1. nitrogen substituting for oxygen together with added hydrogen near the amorphous HfO<sub>2</sub>/amorphous InGaZn<sub>4</sub>O<sub>7</sub> interface, 0.5 Å from interface 1 on the amorphous InGaZn<sub>4</sub>O<sub>7</sub> side: DFT-r2SCAN (remark: one site in one model; a metastable level in HSE06; the glass itself may hold the carrier; the passivant doesn't stay bonded at the defect; the same calculation in HSE06 missed its lab check) E<sub>t</sub> − E<sub>v</sub> (+1/0), a-InGaZn<sub>4</sub>O<sub>7</sub> 0.42 eV
2. carbon substituting for oxygen together with added hydrogen near the amorphous Al<sub>2</sub>O<sub>3</sub>/amorphous InGaZn<sub>4</sub>O<sub>7</sub> interface, 1.9 Å from interface 1 on the amorphous InGaZn<sub>4</sub>O<sub>7</sub> side: DFT-HSE06 (remark: one site in one model; the glass itself may hold the carrier; the passivant doesn't stay bonded at the defect; includes a wider rearrangement of the stack; an unsure charge correction; this method missed its lab check) E<sub>t</sub> − E<sub>v</sub> (+7/0), a-InGaZn<sub>4</sub>O<sub>7</sub> 2.44 eV